Computed values

crystal, symmetry, theory, result
Sn4Cu3NiLa2, "P-4m2, no. 115", r²SCAN, interband ε2 (0.5 eV) 67; interband ε2 (0.75 eV) 27; interband ε2 (1 eV) 23; interband ε2 (1.25 eV) 21; interband ε2 (1.5 eV) 20; interband ε2 (2 eV) 17
PtIr3V2, "Cmmm, no. 65", r²SCAN, interband ε2 (0.5 eV) 86; interband ε2 (0.75 eV) 66; interband ε2 (1 eV) 55; interband ε2 (1.25 eV) 54; interband ε2 (1.5 eV) 52; interband ε2 (2 eV) 44
Rh6HfAs4, "P-6m2, no. 187", r²SCAN, interband ε2 (3 eV) 17; interband ε2 (5 eV) 10
FeB4, Immm, r²SCAN, interband ε2 (3 eV) 15; interband ε2 (5 eV) 15
Ga4Y, "P2_1/m, no. 11", r²SCAN, interband ε2 (0.5 eV) 32; interband ε2 (0.75 eV) 23; interband ε2 (1 eV) 24; interband ε2 (1.25 eV) 33; interband ε2 (1.5 eV) 34; interband ε2 (2 eV) 29
SrLa7, Fm-3m, r²SCAN, interband ε2 (0.5 eV) 117; interband ε2 (0.75 eV) 67; interband ε2 (1 eV) 49; interband ε2 (1.25 eV) 40; interband ε2 (1.5 eV) 24; interband ε2 (2 eV) 18
BiAg2BaP, "P4/nmm, no. 129", r2SCAN+rVV10, interband ε2 (0.5 eV) 24; interband ε2 (0.75 eV) 18; interband ε2 (1 eV) 9.8; interband ε2 (1.25 eV) 6.8; interband ε2 (1.5 eV) 5.9; interband ε2 (2 eV) 6.7
InZnCuRh, "F-43m, no. 216", r²SCAN, interband ε2 (0.5 eV) 36; interband ε2 (0.75 eV) 12; interband ε2 (1 eV) 4.9; interband ε2 (1.25 eV) 2.6; interband ε2 (1.5 eV) 3.5; interband ε2 (2 eV) 7.7
Ir4LaBaGe4, "P4/mmm, no. 123", r²SCAN, interband ε2 (0.5 eV) 14; interband ε2 (0.75 eV) 14; interband ε2 (1 eV) 17; interband ε2 (1.25 eV) 18; interband ε2 (1.5 eV) 20; interband ε2 (2 eV) 14
GaIrRhMg, "F-43m, no. 216", r²SCAN, interband ε2 (0.5 eV) 22; interband ε2 (0.75 eV) 15; interband ε2 (1 eV) 11; interband ε2 (1.25 eV) 10; interband ε2 (1.5 eV) 12; interband ε2 (2 eV) 15
Bi2IrHf4, "I4/mcm, no. 140", r²SCAN, interband ε2 (0.5 eV) 37; interband ε2 (0.75 eV) 42; interband ε2 (1 eV) 26; interband ε2 (1.25 eV) 21; interband ε2 (1.5 eV) 21; interband ε2 (2 eV) 21
Au7Ge, "Fm-3m, no. 225", r²SCAN, interband ε2 (0.5 eV) 182; interband ε2 (0.75 eV) 119; interband ε2 (1 eV) 62; interband ε2 (1.25 eV) 33; interband ε2 (1.5 eV) 20; interband ε2 (2 eV) 8.0